Calculated properties

At the PET-MAD, on a structure that it relaxed and DFT didn't level, the (110) surface of Tm3B2N4 (space group Immm) shows a ΔE_ads of N* (MLFF energy, MLFF-optimised geometry) of -3.07 eV.

At the learned potential, on a structure that it relaxed and DFT didn't level, the DyCoRu₂B₂(110) surface (space group No. 65) shows a ΔE_ads of N* (MLFF energy, MLFF-optimised geometry) of -1.18 eV.

At the PET-MAD, on a structure that it relaxed and DFT didn't level, the TbRe₂SiC(112) surface (space group No. 63) shows a ΔE_ads of N* (MLFF energy, MLFF-optimised geometry) of -1.50 eV.

At the PET-MAD, on a structure that it relaxed and DFT didn't level, the Dy₂Ni₂Sn(112) surface (space group No. 71) shows a ΔE_ads of N* (MLFF energy, MLFF-optimised geometry) of -1.11 eV.

According to PET-MAD, on a structure that it relaxed and DFT didn't, the CaRh₃(0001) surface (space group No. 166) has a ΔE_ads of N* (MLFF energy, MLFF-optimised geometry) of -0.72 eV.